Simulation summary

HSE06 ΔSCF on r²SCAN geometries predicts that Si on Hf's site next to Sr on Hf's site in HfZrO4 (Pc) (polar orthorhombic phase, Hf and Zr in alternate (001) planes, charge -2, atom: Sr with 8 O at 2.35 to 3.02 Å, part of the defect) (remark: such values missed their lab check, which had only other elements) has a Sr 3d BE shift referenced to the strontium-on-hafnium defect with charge -2 of 0.60 eV.